At the r²SCAN ΔSCF on HSE06+D3(BJ) geometries level, an O atom (bonded to 1 H at 0.99 Å and 3 Hf at 2.27 to 2.29 Å; bonded to the added H; 5.0 Å into the amorphous HfO2 from the interface) at interstitial H (charge +1; 5.4 Å into the amorphous HfO2 from the interface) in a stack of amorphous HfO2 on monolayer MoS2 (remark: atoms' shifts narrowly missed their lab check; one small model of the interface) shows a ΔEB(O 1s) referenced to the average line position inside the a-HfO2 layer without the defect of 1.65 eV.

According to rev-vdW-DF2, the band of the Si-N stretch of NH2 bonded to Si (mixed with the motion of the slab's own bonds; 5 modes per cell) at the reacting site before the step N-H* + Hf(NMe2)4 → N-Hf(NMe2)3* + HNMe2 on NH2/NH-terminated β-Si3N4(0001) (6.0 NH2 nm⁻², 6.0 NH nm⁻²) (cell covering 1.5 square nanometres) (remark: not checked against measurements) has an infrared intensity per cell for polarization perpendicular to the surface of 100 km/mol.

At the r2SCAN meta-GGA level, (V_N + F) near the interface of polar-oriented GaN with overlying SiO2 (3.9 Å deep in GaN, interface 1, Ga-face (0001) GaN/SiO2) (remark: one site in one model; not checked against measurements) shows a passivation reaction energy Er (products minus reactants) using F2 molecules as the reference, with the Fermi level halfway between the GaN band edges of -4.38 eV and a defect passivation reaction energy from HF evolving 1/2 H2, exothermic negative, EF at midgap of GaN of -1.57 eV.

According to ωB97M-V/SMD//B3LYP-D4, the breaking of the silicon-silicon bond in SiHF2-SiH3 (a molecular model of silicon) by the NH2O⁻ ion in water (3 additional explicit water molecules, 1 M etchant, associative mechanism) (remark: this method missed its lab check; in ωB97M-V/SMD it lies below a neighboring minimum, so is no barrier from that side) has a G_rel(TS2) at 25 °C (Si–O bond making, isolated reactants = 0) of -21.3 kJ mol⁻¹ and a ΔG(separated reactants → H-transfer TS3) at 25 °C of -17.0 kJ mol⁻¹.

According to r2SCAN meta-GGA, an O atom (bonded to 3 In and 1 Zn; 2.92 Å from the defect) at an O vacancy holding one H (charge -1; as H on metal; the missing O was bonded to 2 In and 2 Zn; nearest metals Zn at 1.9 Å, In at 1.9 Å, Zn at 2.4 Å, In at 2.6 Å and Zn at 3.0 Å) in indium zinc oxide (amorphous, 1 In per 2 Zn) (remark: such values missed their lab check; a learned potential made the glass; it may ionize in a larger cell; metals trap two of the electrons, and in HSE06 such forms are almost never as stable as charge +1; the sign means little, as η is near 1) has a C_Q(¹⁷O) of 1.61 MHz and a ηQ of 0.96.

According to HSE06 hybrid DFT, As on Al's site in alpha-Al2O3 (space group R-3c) (net spin 0 μB at charge +2 and 1 μB at charge +1) (remark: one charge is never the lowest (negative U); such values missed their lab check) has an E_rel (q = +2, from the q = +1 geometry) of 1.93 eV, a HR factor, q = +2, starting at the q = +1 geometry of 24, an effective phonon energy at charge +2, +2/+1 configuration coordinate of 74 meV, an E_rel (q = +1, from the q = +2 geometry) of 2.11 eV, a HR factor, q = +1, starting at the q = +2 geometry of 28 and an effective phonon energy at charge +1, +2/+1 configuration coordinate of 70 meV.

According to harmonic transition-state theory on rev-vdW-DF2, the reaction Ru(cod)(CO)3* → Ru(cyclo[CCH2CH2CHCHCH2CH2CH])(CO)3* + H* on Ru(0001) (cod: 1,5-cyclooctadiene) (remark: this method missed its lab check on barriers; a ligand is bound by another atom than usual; an adsorbate's ring lies on the surface, and has nearly left its metal) has a log10 kb (s⁻¹ per site, unit coverages) at 300 °C of 4.5.

According to PBEsol on r²SCAN geometries, Y interstitial in a-WSi2 (relaxed from the largest voids, site-averaged) (remark: not checked against measurements; a learned potential made the glass) has an E_sol vs. bulk Y of -1.34 eV.

At the PBEsol on rescaled r²SCAN geometries level, interstitial Cl in HfB2 (space group P6/mmm) (under 1 bar each of HCl and H2, if no compound forms) (remark: not checked against measurements) shows a log10 of the equilibrium concentration of dissolved Cl in atoms per host atom at 100 °C of -178.9, a log10 of the equilibrium concentration of dissolved Cl in atoms per host atom at 400 °C of -101.6 and a log10 of the equilibrium concentration of dissolved Cl in atoms per host atom at 800 °C of -65.7.

According to HSE06 hybrid DFT, W on Hf's site next to interstitial H in monoclinic HfO2 (space group P21/c) (charge -1, spin 1, about C1 symmetry, nucleus: O with 3 Hf at 2.07 to 2.16 Å and 1 W at 2.67 Å, 2.67 Å from the atom with the most spin) has a Fermi contact hyperfine coupling a_iso of ¹⁷O of -20.2 MHz, an axial component of the ¹⁷O hyperfine tensor, (A∥ − A_iso)/2 of -3.09 MHz, a quadrupolar coupling constant χ of oxygen-17 of 0.60 MHz, a quadrupolar asymmetry parameter ηQ of 0.37, a net spin within the atom's Voronoi cell of 0.060 electrons and a site-projected net spin of s character (PAW sphere) of 0.005 electrons.

At the LAK on r²SCAN geometries level, a Zn atom (bonded to 4 O; 3.32 Å from the defect) at interstitial H (charge +1; as a hydroxyl; nearest metals Ga at 2.3 Å, Zn at 2.6 Å, Zn at 2.6 Å, Ga at 3.0 Å and Zn at 3.3 Å) in gallium zinc oxide (amorphous, 2 Ga per 1 Zn) (remark: such values missed their lab check; a learned potential made the glass; the sign means little, as η is near 1) shows a C_Q(⁶⁷Zn) of 10.7 MHz.

At the HSE06 hybrid DFT level, substitutional N on the O site in ordered Hf0.5Zr0.5O2 (space group #7) (O site, CN = 2 Hf + 1 Zr, ⟨d⟩ = 2.11 Å, M = 1 μB (q = +2) and 0 μB (q = +1), metastable geometry for q = +1) (remark: the host also self-traps holes; such barriers missed their lab check, and real ones can be far lower) shows a classical thermal barrier for hole capture from the 1D configuration-coordinate model, starting charge state +1 of 0.18 eV and a Marcus barrier for valence-band hole capture by the +1 charge state of 0.17 eV.